First-principles data

crystal	symmetry	case	method	calculated energy band gap [eV]
orthorhombic PtPdGe2	No. 26	+3% uniaxial deformation along [001]	GGA-PBEsol	0.00
rhombohedral ZrSn3S8	No. 166	-	GGA-PBE	0.65